Simulation summary

Compound	Symmetry	Case	Functional	Remark	Result
Pd2Al	I4/mmm	-	r²SCAN	-	atomic volume 14.3 Å3/atom
Ga2AlP3	Cmc2_1	-	r²SCAN	-	atomic volume 20.4 Å3/atom
Na2CuTaS4	I-42m	-	GGA-PBEsol	-	C44 -4.26 GPa
Zr3PbO8	C222	-	HSE	-	ΔH_f -2.84 eV/atom
In6GaAs3Sb4	Cm	4 GPa	r²SCAN	-	wavenumber of the lowest-lying optical phonon at the Brillouin zone centre (negative if imaginary) 29.42 cm^-1
BaZn2Sn3	P6/mmm	-	r²SCAN+SOC	doubtful	D(E) averaged from about 0.2 eV below to about 0.2 eV above E_F 0.338 states/eV per atom
Fe2AlSi2	P-3m1	-	HISS	-	D(E) averaged from about 0.2 eV below to about 0.2 eV above E_F 0.664 states/eV per atom
ZrPt2In	Pmmm	-	GGA-PBEsol	-	D(E) averaged from about 0.2 eV below to about 0.2 eV above E_F 0.552 states/eV per atom; average electron speed at the Fermi level 4.071 10⁵ m/s; isotropically averaged Drude plasma energy 4.083 eV; in-plane Drude plasma frequency 4.400 eV; intraband plasma frequency ω_p (E ∥ c) 3.359 eV; product of resistivity and electron mean free path, averaged over directions 15.60 10⁻¹⁶ Ω m²
Zr2Pt2Se7Te	P3m1	-	HSE06+D3(BJ)	-	bulk elastic modulus 57 GPa
Ag	Fm-3m	+3% biaxial strain in the (111) plane	optB86b-vdW	-	basal-plane resistivity scaling figure of merit (ρ_0λ) 8.850 10⁻¹⁶ Ω m²; c-axis resistivity scaling figure of merit (ρ_0λ) 8.386 10⁻¹⁶ Ω m²; mean biaxial stress (tension positive) 4.432 GPa
In4P2AsSb	I-4	-	HSE	-	ΔH_f -0.29 eV/atom
YZnNiGe2	F222	-	GGA-PBEsol	-	D(E) averaged from about 0.4 eV below to about 0.4 eV above E_F 0.242 states/eV per atom
ZnCd5Se2Te4	P3m1	-	r²SCAN+D4	-	atomic volume 31.5 Å3/atom
In6P4SbAs	Cm	-	HSE	-	atomic volume 27.6 Å3/atom
Na2MgSiTe4	I-4	-	r²SCAN	doubtful: it relaxed to a cell whose proportions differ from the given one's by over 8%	wavenumber of the lowest-lying optical phonon at the Brillouin zone centre (negative if imaginary) 34.61 cm^-1
RuGe2	C2/m	-	HSE	without LO-TO splitting	highest phonon wavenumber at q = 0 (without LO–TO splitting) 349 cm^-1
Y2Si3Al3	Pmmm	-	MACE-MPA-0 (machine-learned potential)	-	atomic volume 18.4 Å3/atom
Rb2NaLiS2	P-4m2	-	AM05	-	calculated direct gap E_g,dir 2.832 eV
HfLi	P4/nmm	-	GGA-PBEsol	-	atomic volume 20.6 Å3/atom
La2LuNi2	Cmmm	-	GGA-PBEsol	-	speed of sound (longitudinal, polycrystalline) 3.170 km s⁻¹; transverse sound velocity v_t of the polycrystalline aggregate 1.458 km s⁻¹; Debye temperature (elastic) 171.7 K
HfSi2Ge3N8	C2/m	-	r²SCAN	-	mass density 6.710 g/cm^3; mean NN distance 1.908 angstrom; cell length a 10.03 angstrom; b-axis lattice constant 5.811 angstrom; c-axis length 5.846 angstrom; angle between the a and c axes of the conventional cell 124.9 degrees
Ir2AlSi	Fm-3m	-	DFT-LDA	without LO-TO splitting	highest phonon wavenumber at q = 0 (without LO–TO splitting) 336 cm^-1
Pt3Ag2Cu	P-3m1	-	r²SCAN+SOC	-	D(E) averaged from about 0.2 eV below to about 0.2 eV above E_F 0.408 states/eV per atom
Cu4In3AuSn4	I-42m	-	GGA-PBEsol	-	bulk elastic modulus 77 GPa
LiZn2GaPb	I-4m2	-	HISS	-	D(E) averaged from about 0.2 eV below to about 0.2 eV above E_F 0.229 states/eV per atom
NaAg3Br3I	Cm	-	r²SCAN	-	mean interatomic distance between silver and its 4 nearest neighbouring atoms 2.744 angstrom; mean interatomic distance between sodium and its 4 nearest neighbouring atoms 2.889 angstrom
α-SrSiO3	C2/c	+1.6% biaxial strain in the (100) plane	GGA-PBEsol	without LO-TO splitting	highest phonon wavenumber at q = 0 (without LO–TO splitting) 1108 cm^-1
Ru2CuNi	P4mm	fixed Ru2PtNi cell	HSE	-	D(E) averaged from about 0.2 eV below to about 0.2 eV above E_F 0.863 states/eV per atom; average electron speed at the Fermi level 4.488 10⁵ m/s
Be4Si3CN8	C2	-	PET-MAD-S 1.6 (machine-learned potential)	doubtful: the cell and its end members may not have kept one structure	mixing energy relative to BeCN2 and BeSiN2 in the I-42d structure 122.4 meV/atom
Fe3MnB2	Fmm2	-	r²SCAN	-	mass density 7.236 g/cm^3; mean NN distance 2.167 angstrom; cell length a 4.257 angstrom; b-axis lattice constant 7.236 angstrom; c-axis length 7.274 angstrom; ⟨d_NN⟩ (Mn site, 15-fold coordination) 2.520 angstrom
LaMo2Ge2C	P4/mmm	-	vdW-DF3-opt2	-	D(E) averaged from about 0.2 eV below to about 0.2 eV above E_F 0.531 states/eV per atom
Ca4PdZn	P4/mmm	-	PET-OMat-S (machine-learned potential)	-	wavenumber of the lowest-lying optical phonon at the Brillouin zone centre (negative if imaginary) 44.97 cm^-1